First-principles data

When the wet-etch step in which aqueous HF2⁻ breaks the Ge-Si bond of the SiGe cluster model GeH2(SiH3)-SiH3 (etchant 1 mol dm⁻³, 1 additional explicit solvent water, direct route with no adduct) is calculated with DLPNO-CCSD(T)/CBS//B3LYP-D4 plus ωB97M-V/SMD solvation (remark: this method missed its lab check; the change with temperature is unreliable; with so few waters the barrier may be far off; ωB97M-V's barriers for Ge and SiGe are far above those from measured etch rates), the decadic logarithm of the Eyring–Polanyi rate per bond in s⁻¹ at 80 °C with etchant at 1 mol dm⁻³ is -13.7.
We ran r²SCAN-D4/SMD//B3LYP-D4 on the aqueous Al–As oxidation reaction between Br2 and the Al(OH)2(H2O)–AsH2 molecular cluster model of AlAs (multistep oxidation in 1 M etchant with 3 extra explicit solvent waters) (remark: this method missed its lab check; the change with temperature is unreliable; rough, as its top isn't a saddle; the metal has fewer neighbors than in many solids, so may react far more easily than its film; the metal may hold too few waters; ωB97M-V's barriers on metals are below measured ones) and found that its decadic logarithm of the Eyring–Polanyi rate per bond in s⁻¹ at 80 °C with etchant at 1 mol dm⁻³ is 11.0.